Computed values

Task: estimate the r2SCAN+rVV10 result for In₂SCl₄ [P1̄].
Answer: modulus of rigidity 11 GPa and Young's modulus 29 GPa

Q: What does r²SCAN give for MnAl7Nb8O31F [Cm]?
A: The cell volume per atom is 12.0 A^3/atom.

Q: What does r2SCAN+rVV10 give for RbZr₂OTe₂ [P3̄m1]?
A: The modulus of rigidity is 25 GPa and the Young's modulus is 66 GPa.

Task: estimate the r²SCAN result for YCuP₂S₆ [P2₁].
Answer: heat of formation -0.85 eV per atom

Q: What does r²SCAN give for interstitial hydrogen (Hᵢ) in ruthenium iridium zinc silicide Ru₃Ir₂ZnSi₄ [C2/m]?
A: The change in total magnetization of the cell upon insertion of one H atom is 0.00 Bohr magnetons.

Q: What does r2SCAN+rVV10 give for the copper indium hafnium sulfide CuInHfS₄ [Imma]?
A: The cell volume per atom is 20.3 A^3/atom.

Q: What does DD-r2SCANH give for CaB₄O₇ (calcium tetraborate) [Pnma]?
A: The calculated E_g is 10.48 eV.

Q: What does r2SCAN+rVV10 give for the copper molybdenum telluride CuMo₃Te₄ [P1̄]?
A: The heat of formation is -0.20 eV per atom.

Q: What does r²SCAN give for the tungsten molybdenum nitride WMo₃₅N₁₉ [Cm]?
A: The mass per unit volume is 9.70 g/cc, the cohesion energy is 5.74 eV per atom and the N(E_F) is 0.44 per eV per atom.

Task: estimate the r²SCAN result for the thorium cobalt silicide Th₇Co₄Si₉ [P6̄].
Answer: modulus of rigidity 62 GPa and Young's modulus 155 GPa

Task: estimate the r²SCAN result for the (110) surface of Be2Ga2Al4O11 [C2/c].
Answer: surface energy γ 1.76 J/m2

Q: What does band alignment in G0W0 (on r2SCAN's bands) give for the (110) surface of AlGe2AsO8 [C2/c]?
A: The ionization energy (G0W0) is 9.88 eV and the EA (G0W0, most stable surface) is 4.97 eV.